With r2SCAN+rVV10, we obtain for F/W(100) with 5.0 F atoms nm⁻² adsorbed on the originally clean surface (0.80 nm² slab cell) (remark: r2SCAN+rVV10's magnetism here may be an artefact) a number of cleaved back bonds in the supercell of 0.
With r2SCAN+rVV10, we obtain for diamond(100)-(2×1) whose dimer atoms each carry one H, with 1.0 HCl adsorbed per nm² (1.01 nm² slab cell) (remark: a rebuilt layer, which a real surface needn't reach) a number of cleaved back bonds in the supercell of 1.